First-principles data

Formula & Space group & Functional & Remark & ω_max(Γ) [cm-1] \\
\hline
SnZnSe2 & R3m & PBE+D3(BJ) & without LO-TO splitting & 240 \\
indium copper oxide InCu3O2 & P2 & SevenNet-l3i5 (machine-learned potential) & doubtful: it relaxed to a cell whose proportions differ from the given one's by over 8%; without LO-TO splitting & 618 \\
Pt-Ag-Cu-Al compound Pt2AgCu4Al3 & Cm & MACE-MPA-0 (machine-learned potential) & without LO-TO splitting & 371 \\
As2 In3 P1 & I-4m2 & PET-OMat-S (machine-learned potential) & without LO-TO splitting & 286 \\
Ge1 Ni1 Pd1 Si1 & P21/m & PET-OMat-S (machine-learned potential) & without LO-TO splitting & 362 \\
indium gallium sulfide InGaS3 & R32 & GGA-PBEsol & without LO-TO splitting & 348 \\
C1 Ge3 & P3m1 & PET-MAD-S 1.6 (machine-learned potential) & without LO-TO splitting & 620 \\
yttrium scandium nitride YScN2 & P4/mmm & GGA-PBE & without LO-TO splitting & 512 \\
Au-Cu-Sn compound Au5CuSn6 & P-3m1 & GGA-PBEsol & without LO-TO splitting & 217 \\
indium gallium aluminum arsenide In2GaAl2As5 & Cm & MACE-MPA-0 (machine-learned potential) & without LO-TO splitting & 334 \\
Fe2AsI & P-6m2 & MACE-MPA-0 (machine-learned potential) & without LO-TO splitting & 216 \\
S1 Se1 Te2 Zn4 & P3m1 & SevenNet-l3i5 (machine-learned potential) & without LO-TO splitting & 287 \\
Au1 Co1 Ge1 Si1 & Pmn21 & MACE-MPA-0 (machine-learned potential) & without LO-TO splitting & 338 \\
ruthenium nickel germanide RuNiGe2 & P4/mmm & PET-OMat-S (machine-learned potential) & without LO-TO splitting & 247 \\
indium gallium aluminum arsenide InGa2Al2As5 & R3m & GGA-PBE & without LO-TO splitting & 356 \\
scandium indium nitride Sc4InN5 & Immm & SevenNet-l3i5 (machine-learned potential) & without LO-TO splitting & 608 \\